| Crystal | Method | Remark | Result |
|---|---|---|---|
| a-ZrTiBiOx (Zr:Ti:Bi = 50:30:20) | r²SCAN+rVV10 | a learned potential made the glass | harmonic heat capacity at 100 K 0.171 kJ/(kg K); harmonic heat capacity at 150 K 0.261 kJ/(kg K); harmonic heat capacity at 200 K 0.332 kJ/(kg K); harmonic heat capacity at 250 K 0.383 kJ/(kg K); harmonic heat capacity at 300 K 0.420 kJ/(kg K); harmonic heat capacity at 400 K 0.467 kJ/(kg K) |
| Co–Fe–Ta–B metallic glass (46 at.% Co, 29 at.% Fe, 5 at.% Ta and 20 at.% B) | DFT (r2SCAN) | a learned potential made the glass | harmonic heat capacity at 100 K 0.207 kJ/(kg K); harmonic heat capacity at 150 K 0.293 kJ/(kg K); harmonic heat capacity at 200 K 0.344 kJ/(kg K); harmonic heat capacity at 250 K 0.376 kJ/(kg K); harmonic heat capacity at 300 K 0.396 kJ/(kg K); harmonic heat capacity at 400 K 0.420 kJ/(kg K) |
| amorphous Zr65Ni35 | DFT (r2SCAN) | a learned potential made the glass | harmonic heat capacity at 100 K 0.221 kJ/(kg K); harmonic heat capacity at 150 K 0.265 kJ/(kg K); harmonic heat capacity at 200 K 0.284 kJ/(kg K); harmonic heat capacity at 250 K 0.294 kJ/(kg K); harmonic heat capacity at 300 K 0.299 kJ/(kg K); harmonic heat capacity at 400 K 0.305 kJ/(kg K) |
| amorphous titanium zirconium oxide (Zr/(Ti+Zr) = 0.4) | r²SCAN+rVV10 | a learned potential made the glass | harmonic heat capacity at 100 K 0.203 kJ/(kg K); harmonic heat capacity at 150 K 0.332 kJ/(kg K); harmonic heat capacity at 200 K 0.434 kJ/(kg K); harmonic heat capacity at 250 K 0.511 kJ/(kg K); harmonic heat capacity at 300 K 0.567 kJ/(kg K); harmonic heat capacity at 400 K 0.639 kJ/(kg K) |
| a-Zn-In-Ga-O (cation ratio Zn:In:Ga = 46:35:19) | r²SCAN+rVV10 | a learned potential made the glass | harmonic heat capacity at 500 K 0.496 kJ/(kg K); harmonic heat capacity at 600 K 0.510 kJ/(kg K) |
| a-TaBiTiOx (Ta:Bi:Ti = 74:14:12) | r²SCAN+rVV10 | a learned potential made the glass | harmonic heat capacity at 100 K 0.132 kJ/(kg K); harmonic heat capacity at 150 K 0.191 kJ/(kg K); harmonic heat capacity at 200 K 0.238 kJ/(kg K); harmonic heat capacity at 250 K 0.273 kJ/(kg K); harmonic heat capacity at 300 K 0.299 kJ/(kg K); harmonic heat capacity at 400 K 0.334 kJ/(kg K) |
| amorphous Fe76B16Ta8 | DFT (r2SCAN) | a learned potential made the glass | harmonic heat capacity at 500 K 0.404 kJ/(kg K); harmonic heat capacity at 600 K 0.410 kJ/(kg K) |
| amorphous Co79P21 | DFT (r2SCAN) | a learned potential made the glass | harmonic heat capacity at 500 K 0.452 kJ/(kg K); harmonic heat capacity at 600 K 0.457 kJ/(kg K) |
| amorphous hafnium lanthanum oxide (La/(Hf+La) = 0.07) | r²SCAN+rVV10 | a learned potential made the glass | harmonic heat capacity at 500 K 0.320 kJ/(kg K); harmonic heat capacity at 600 K 0.330 kJ/(kg K) |
| amorphous Ta62Cu38 | DFT (r2SCAN) | a learned potential made the glass; some cells are partly ordered | harmonic heat capacity at 100 K 0.130 kJ/(kg K); harmonic heat capacity at 150 K 0.155 kJ/(kg K); harmonic heat capacity at 200 K 0.166 kJ/(kg K); harmonic heat capacity at 250 K 0.172 kJ/(kg K); harmonic heat capacity at 300 K 0.175 kJ/(kg K); harmonic heat capacity at 400 K 0.178 kJ/(kg K) |
| amorphous Co74Si16Ta10 | DFT (r2SCAN) | a learned potential made the glass; some cells are partly ordered | harmonic heat capacity at 100 K 0.197 kJ/(kg K); harmonic heat capacity at 150 K 0.268 kJ/(kg K); harmonic heat capacity at 200 K 0.307 kJ/(kg K); harmonic heat capacity at 250 K 0.329 kJ/(kg K); harmonic heat capacity at 300 K 0.342 kJ/(kg K); harmonic heat capacity at 400 K 0.356 kJ/(kg K) |
| a-AlZrTiOx (Al:Zr:Ti = 61:25:14) | r²SCAN+rVV10 | a learned potential made the glass | harmonic heat capacity at 100 K 0.200 kJ/(kg K); harmonic heat capacity at 150 K 0.341 kJ/(kg K); harmonic heat capacity at 200 K 0.461 kJ/(kg K); harmonic heat capacity at 250 K 0.557 kJ/(kg K); harmonic heat capacity at 300 K 0.630 kJ/(kg K); harmonic heat capacity at 400 K 0.729 kJ/(kg K) |
| a-ZnSnGeWOx (Zn:Sn:Ge:W = 46:23:17:14) | r²SCAN+rVV10 | a learned potential made the glass | harmonic heat capacity at 500 K 0.485 kJ/(kg K); harmonic heat capacity at 600 K 0.502 kJ/(kg K) |
| a-Si-Mg-O-N (cation ratio Si:Mg = 95:5, N/(N+O) = 0.16) | r²SCAN+rVV10 | a learned potential made the glass; the cells have voids | harmonic heat capacity at 100 K 0.240 kJ/(kg K); harmonic heat capacity at 150 K 0.393 kJ/(kg K); harmonic heat capacity at 200 K 0.524 kJ/(kg K); harmonic heat capacity at 250 K 0.635 kJ/(kg K); harmonic heat capacity at 300 K 0.730 kJ/(kg K); harmonic heat capacity at 400 K 0.874 kJ/(kg K) |
| a-Si-Sr-O-N (cation ratio Si:Sr = 81:19, N/(N+O) = 0.38) | r²SCAN+rVV10 | a learned potential made the glass | harmonic heat capacity at 100 K 0.218 kJ/(kg K); harmonic heat capacity at 150 K 0.342 kJ/(kg K); harmonic heat capacity at 200 K 0.449 kJ/(kg K); harmonic heat capacity at 250 K 0.539 kJ/(kg K); harmonic heat capacity at 300 K 0.615 kJ/(kg K); harmonic heat capacity at 400 K 0.728 kJ/(kg K) |
| a-SiBTiOx (Si:B:Ti = 58:33:9) | r²SCAN+rVV10 | a learned potential made the glass | harmonic heat capacity at 500 K 1.01 kJ/(kg K); harmonic heat capacity at 600 K 1.08 kJ/(kg K) |
| a-B₂O₃-BaO-Al₂O₃ (30 mol% BaO and 9 mol% Al₂O₃, balance B₂O₃) | r²SCAN+rVV10 | a learned potential made the glass | harmonic heat capacity at 500 K 0.784 kJ/(kg K); harmonic heat capacity at 600 K 0.842 kJ/(kg K) |
| a-Si–As–Te–Se (23 at.% Si, 11 at.% As, 8 at.% Te and 58 at.% Se) | r²SCAN+rVV10 | a learned potential made the glass | harmonic heat capacity at 500 K 0.340 kJ/(kg K); harmonic heat capacity at 600 K 0.344 kJ/(kg K) |
| a-HfMgAlOx (Hf:Mg:Al = 65:18:17) | r²SCAN+rVV10 | a learned potential made the glass | harmonic heat capacity at 100 K 0.128 kJ/(kg K); harmonic heat capacity at 150 K 0.197 kJ/(kg K); harmonic heat capacity at 200 K 0.254 kJ/(kg K); harmonic heat capacity at 250 K 0.297 kJ/(kg K); harmonic heat capacity at 300 K 0.329 kJ/(kg K); harmonic heat capacity at 400 K 0.370 kJ/(kg K) |
| amorphous Co65B30Fe5 | DFT (r2SCAN) | a learned potential made the glass | harmonic heat capacity at 500 K 0.523 kJ/(kg K); harmonic heat capacity at 600 K 0.535 kJ/(kg K) |
| a-SbS (atomic ratio Sb:S = 60:40) | r²SCAN+rVV10 | a learned potential made the glass | harmonic heat capacity at 500 K 0.285 kJ/(kg K); harmonic heat capacity at 600 K 0.286 kJ/(kg K) |
| amorphous Ti59La41 oxide | r²SCAN+rVV10 | a learned potential made the glass | harmonic heat capacity at 500 K 0.549 kJ/(kg K); harmonic heat capacity at 600 K 0.566 kJ/(kg K) |
| amorphous Mn56Co31Hf13 | DFT (r2SCAN) | a learned potential made the glass; some cells are partly ordered | harmonic heat capacity at 100 K 0.213 kJ/(kg K); harmonic heat capacity at 150 K 0.272 kJ/(kg K); harmonic heat capacity at 200 K 0.301 kJ/(kg K); harmonic heat capacity at 250 K 0.316 kJ/(kg K); harmonic heat capacity at 300 K 0.324 kJ/(kg K); harmonic heat capacity at 400 K 0.334 kJ/(kg K) |
| amorphous Ta84W16 oxide | r²SCAN+rVV10 | a learned potential made the glass | harmonic heat capacity at 100 K 0.131 kJ/(kg K); harmonic heat capacity at 150 K 0.190 kJ/(kg K); harmonic heat capacity at 200 K 0.235 kJ/(kg K); harmonic heat capacity at 250 K 0.269 kJ/(kg K); harmonic heat capacity at 300 K 0.295 kJ/(kg K); harmonic heat capacity at 400 K 0.330 kJ/(kg K) |